H at an interstitial site in amorphous In-Sc oxide (In:Sc = 5:1 at. ratio), site-averaged value / hybrid DFT (HSE06) (remark: a learned potential made the glass; probably too shallow; leaves out levels buried in the valence band, so may be too shallow) / E_KS(H, occupied) − E_C at charge state -1: -2.03 eV
tetragonal niobium arsenide (space group I4_1md), unsupported (100) film with a thickness of 1.73 nm, made, number of atomic layers: 10, T: 300 K, transport axis: [010] / RPBE on rescaled r2SCAN geometries (remark: not checked against measurements; functionals differ widely on its moments; very sensitive to the Fermi level) / ballistic conductance per unit width G/W: 3.45 G₀/nm / area-specific ballistic conductance G_bal/A: 0.153 ×10¹⁵ S/m² / (G_bal/A)/(G_bal/A)_bulk: 2.86 / electrical conductivity normalized to the bulk value for the same constant relaxation time: 1.07 / ratio of majority-spin to total ballistic conductance: 42 %
substrate-free Hf0.5Zr0.5O2 film 8 cation layers thick, cut parallel to the (001) plane of the tetragonal P42/nmc crystal, indices based on a 3.6 × 3.6 × 5.2 Å unit cell, layered Hf/Zr ordering, 2 adsorbed H2O per face, 26 Å² surface cell / HSE06 on r2SCAN+rVV10 geometries (remark: not checked against measurements) / total energy of the corresponding bulk phase relative to the bulk m-phase (P21/c): 124.3 meV per cation
hexagonal vanadium nitride (space group P-6m2), Be dopant on a vanadium site, chemical potentials bounded by the elemental phases or spontaneous vacancy formation, competing compounds not considered / PBEsol on r2SCAN geometries (remark: not checked against measurements; a structure wasn't relaxed in its final electronic state) / dissolution energy of Be from bulk Be (V-rich): 3.60 eV / dissolution energy of Be from bulk Be (N-rich): 0.84 eV
acid-mediated hydrolysis of the silicon–chlorine bond by aqueous H3O⁺ on a halogen-etched silicon surface modeled as a Si(SiH3)3–Cl cluster, microsolvated by 4 extra waters, 1 mol/L etchant, associative route / r2SCAN-D4/SMD//B3LYP-D4 (remark: this method missed its lab check; the change with temperature is unreliable; probably too high, as the hydronium must stay beside the bond) / log10 of the reaction rate per bond in 1/s from the Eyring equation at 80 °C with 1 M etchant: 3.9 / log10 of the reaction rate per bond in 1/s from the Eyring equation at 160 °C with 1 M etchant: 3.6
the reaction Ir(EtCp)(chd)* → Ir(EtCp)* + chd* on Ir(100), chd: 1,3-cyclohexadiene / RPBE//rev-vdW-DF2 (remark: an adsorbed state has a lower form, perhaps behind a barrier; a much lower path may exist; DFT didn't follow the whole path) / barrier height from the adsorbed reactant to the transition state: 3.74 eV
the reaction AlCl3* → AlCl2* + Cl* on Al/Ir-terminated IrAl(110) precovered with 3.9 Al per nm², 1.02 nm² cell / RPBE//rev-vdW-DF2 (remark: the clean surface's value is doubtful) / ΔΔE_TS (covered − clean, each vs. gas phase): -0.17 eV
SiH2I2* → SiH2I* + I* step on Si-terminated t-MoSi2(112) at a (CH3)3CN precoverage of 2.4 nm⁻², cell cross-section 1.65 nm^2 / r2SCAN+rVV10//rev-vdW-DF2 (remark: the same calculation in rev-vdW-DF2 missed its lab check on clean surfaces' barriers; any barrier to entering the layer is left out) / E_a,app (from the gas-phase reactant): 0.01 eV
reaction Rh(C2H4)2(acac)* → Rh(C2H4)2* + acac* on Rh(111) precovered with 11.4 Al per nm², 1.57 nm² cell, acac: acetylacetonate / harmonic transition-state theory on RPBE//rev-vdW-DF2 (remark: the layer has a lower arrangement that the search missed; the surface itself rearranges; the search may have missed a lower arrangement of the layer; may be too fast, as any rise to the separated fragments isn't counted) / log10 γ at 300 °C, γ = reaction probability per gas-surface collision: 0.0
amorphous oxide of In and Zn in the atomic ratio 1:2, In atom (bonded to 5 O at 2.07 to 2.22 Å), pristine, quenched model 6 / HSE06 on r2SCAN geometries (remark: such values missed their lab check, which had only other elements; a learned potential made the glass) / ¹¹⁵In C_Q: 398 MHz
Mo3Si (space group Pm-3n), P trapped at a vacancy of Mo, P next to 6 Mo and 3 Si / r2SCAN+rVV10 on rescaled r2SCAN geometries (remark: not checked against measurements) / binding energy E_b between the vacancy and the P interstitial (zero-point vibrations omitted, positive if binding is favourable): 6.46 eV / energy released when the vacancy captures an interstitial P atom (positive if exothermic, with r²SCAN zero-point correction): 6.49 eV
tetragonal (P42/nmc) ZrO2 with Zn on 6.25% of the cation sites and Mo on 6.25% of the cation sites, stress-free, one quasi-random Zr28Zn2Mo2O64 cell / r2SCAN+rVV10 (remark: the tetragonal cell is distorted, and is tetragonal only on average) / mean atomic charge of Zn from Bader analysis: 1.40 e / mean atomic charge of Zr from Bader analysis: 2.69 e / mean atomic charge of Mo from Bader analysis: 2.82 e / mean atomic charge of O from Bader analysis: -1.31 e